compound & symmetry & case & theory & remark & magnetization M [μB/atom] \\
\hline
SrMn2As2 & P-3m1 & +1% biaxial strain in the (0001) plane & DFT (r2SCAN) & not the ground state & 1.36 \\
tetragonal Mn2Pb5BiO10 & I4/mmm & - & DFT (r2SCAN) & - & 0.39 \\